{"compound": "trigonal potassium lanthanum hexacyanoferrate(II)", "space_group": "P-31c, No. 163", "method": "r²SCAN shifted to the HSE06 gap", "E_onset (direct absorption, α = 1/μm) [eV]": 5.21, "computed absorption onset relative to the band gap [eV]": 0.05, "E_onset (direct absorption, α = 10/μm) [eV]": 5.32, "direct contribution to the absorption coefficient at 589 nm [per μm]": 0.00, "ideal solar cell efficiency η (thickness L = 0.5 μm, direct absorption) [%]": 0.0}
{"compound": "PbCd2Br6", "space_group": "C2/m", "method": "r²SCAN shifted to the HSE06 gap + spin-orbit coupling", "E_onset (direct absorption, α = 1/μm) [eV]": 3.65, "computed absorption onset relative to the band gap [eV]": 0.09, "E_onset (direct absorption, α = 10/μm) [eV]": 3.93, "direct contribution to the absorption coefficient at 589 nm [per μm]": 0.00, "ideal solar cell efficiency η (thickness L = 0.5 μm, direct absorption) [%]": 0.7}
{"compound": "triclinic Li3Al(BO3)2", "space_group": "P-1, No. 2", "method": "r²SCAN shifted to the HSE06 gap", "E_onset (direct absorption, α = 1/μm) [eV]": 7.38, "computed absorption onset relative to the band gap [eV]": 0.48, "E_onset (direct absorption, α = 10/μm) [eV]": 8.69, "direct contribution to the absorption coefficient at 589 nm [per μm]": 0.00, "ideal solar cell efficiency η (thickness L = 0.5 μm, direct absorption) [%]": 0.0}
{"compound": "tetragonal Sr(OH)Cl·2H2O", "space_group": "P4/nmm, No. 129", "method": "r²SCAN+rVV10 shifted to the HSE06 gap", "E_onset (direct absorption, α = 1/μm) [eV]": 6.87, "computed absorption onset relative to the band gap [eV]": 0.03, "E_onset (direct absorption, α = 10/μm) [eV]": 8.35, "direct contribution to the absorption coefficient at 589 nm [per μm]": 0.00, "ideal solar cell efficiency η (thickness L = 0.5 μm, direct absorption) [%]": 0.0}
{"compound": "C8H8N2O3", "space_group": "P-1", "method": "r²SCAN+rVV10 shifted to the HSE06 gap", "E_onset (direct absorption, α = 1/μm) [eV]": 4.13, "computed absorption onset relative to the band gap [eV]": 0.20, "E_onset (direct absorption, α = 10/μm) [eV]": 4.16, "direct contribution to the absorption coefficient at 589 nm [per μm]": 0.00, "ideal solar cell efficiency η (thickness L = 0.5 μm, direct absorption) [%]": 0.0}
{"compound": "C2H8CuMoN2O4", "space_group": "P21/c", "method": "r²SCAN+rVV10 shifted to the HSE06 gap", "E_onset (direct absorption, α = 1/μm) [eV]": 4.45, "computed absorption onset relative to the band gap [eV]": 0.51, "E_onset (direct absorption, α = 10/μm) [eV]": 5.75, "direct contribution to the absorption coefficient at 589 nm [per μm]": 0.00, "ideal solar cell efficiency η (thickness L = 0.5 μm, direct absorption) [%]": 0.0}
{"compound": "monoclinic CsLuW2O8", "space_group": "P2/c, No. 13", "method": "r²SCAN shifted to the HSE06 gap", "E_onset (direct absorption, α = 1/μm) [eV]": 4.97, "computed absorption onset relative to the band gap [eV]": 0.02, "E_onset (direct absorption, α = 10/μm) [eV]": 5.19, "direct contribution to the absorption coefficient at 589 nm [per μm]": 0.00, "ideal solar cell efficiency η (thickness L = 0.5 μm, direct absorption) [%]": 0.0}
{"compound": "triclinic BaNpO4(OH)·H2O", "space_group": "P-1, No. 2", "method": "r²SCAN shifted to the HSE06 gap + spin-orbit coupling", "E_onset (direct absorption, α = 1/μm) [eV]": 3.80, "computed absorption onset relative to the band gap [eV]": 0.55, "E_onset (direct absorption, α = 10/μm) [eV]": 4.73, "direct contribution to the absorption coefficient at 589 nm [per μm]": 0.00, "ideal solar cell efficiency η (thickness L = 0.5 μm, direct absorption) [%]": 1.2}
{"compound": "trigonal CdMn2Cl6", "space_group": "P-31m, No. 162", "method": "r²SCAN+U+rVV10 shifted to the HSE06 gap", "E_onset (direct absorption, α = 1/μm) [eV]": 5.54, "computed absorption onset relative to the band gap [eV]": 0.80, "E_onset (direct absorption, α = 10/μm) [eV]": 6.19, "direct contribution to the absorption coefficient at 589 nm [per μm]": 0.00, "ideal solar cell efficiency η (thickness L = 0.5 μm, direct absorption) [%]": 0.0}
{"compound": "monoclinic Y2NBr3", "space_group": "C2/m, No. 12", "method": "r²SCAN+rVV10 shifted to the HSE06 gap", "E_onset (direct absorption, α = 1/μm) [eV]": 3.30, "computed absorption onset relative to the band gap [eV]": 0.48, "E_onset (direct absorption, α = 10/μm) [eV]": 4.90, "direct contribution to the absorption coefficient at 589 nm [per μm]": 0.00, "ideal solar cell efficiency η (thickness L = 0.5 μm, direct absorption) [%]": 1.5}
{"compound": "trigonal LiPuSnCl6", "space_group": "P-31c, No. 163", "method": "r²SCAN+rVV10 shifted to the HSE06 gap", "E_onset (direct absorption, α = 1/μm) [eV]": 3.54, "computed absorption onset relative to the band gap [eV]": 0.24, "E_onset (direct absorption, α = 10/μm) [eV]": 5.28, "direct contribution to the absorption coefficient at 589 nm [per μm]": 0.00, "ideal solar cell efficiency η (thickness L = 0.5 μm, direct absorption) [%]": 0.9}
{"compound": "monoclinic Zn2Ti3O8", "space_group": "C2/m, No. 12", "method": "r²SCAN shifted to the HSE06 gap", "E_onset (direct absorption, α = 1/μm) [eV]": 4.31, "computed absorption onset relative to the band gap [eV]": 0.38, "E_onset (direct absorption, α = 10/μm) [eV]": 4.67, "direct contribution to the absorption coefficient at 589 nm [per μm]": 0.00, "ideal solar cell efficiency η (thickness L = 0.5 μm, direct absorption) [%]": 0.0}
{"compound": "CsH2ICl8", "space_group": "P-1", "method": "r²SCAN+rVV10 shifted to the HSE06 gap", "E_onset (direct absorption, α = 1/μm) [eV]": 3.05, "computed absorption onset relative to the band gap [eV]": 0.00, "E_onset (direct absorption, α = 10/μm) [eV]": 3.13, "direct contribution to the absorption coefficient at 589 nm [per μm]": 0.00, "ideal solar cell efficiency η (thickness L = 0.5 μm, direct absorption) [%]": 4.0}
{"compound": "C15H13N3", "space_group": "P21", "method": "r²SCAN+rVV10 shifted to the HSE06 gap", "E_onset (direct absorption, α = 1/μm) [eV]": 4.62, "computed absorption onset relative to the band gap [eV]": 0.09, "E_onset (direct absorption, α = 10/μm) [eV]": 4.66, "direct contribution to the absorption coefficient at 589 nm [per μm]": 0.00, "ideal solar cell efficiency η (thickness L = 0.5 μm, direct absorption) [%]": 0.0}
{"compound": "rhombohedral RbZr2(AsO4)3", "space_group": "R-3c, No. 167", "method": "r²SCAN shifted to the HSE06 gap", "E_onset (direct absorption, α = 1/μm) [eV]": 6.62, "computed absorption onset relative to the band gap [eV]": 0.15, "E_onset (direct absorption, α = 10/μm) [eV]": 6.76, "direct contribution to the absorption coefficient at 589 nm [per μm]": 0.00, "ideal solar cell efficiency η (thickness L = 0.5 μm, direct absorption) [%]": 0.0}
{"compound": "monoclinic CdSnCl4", "space_group": "P2/m, No. 10", "method": "r²SCAN+rVV10 shifted to the HSE06 gap", "E_onset (direct absorption, α = 1/μm) [eV]": 4.03, "computed absorption onset relative to the band gap [eV]": 0.30, "E_onset (direct absorption, α = 10/μm) [eV]": 4.35, "direct contribution to the absorption coefficient at 589 nm [per μm]": 0.00, "ideal solar cell efficiency η (thickness L = 0.5 μm, direct absorption) [%]": 0.0}